Calculated properties

ZrCrB<sub>2</sub> in #38
functional: DFT (r2SCAN)
solar-weighted absorptance of an optically thick sample: 43 %
fraction of daylight transmitted by a 10-nm-thick film: 18 %
spectral width of the indefinite-permittivity range: 0.00 eV
average imaginary part of the interband relative permittivity (800–2500 nm): 47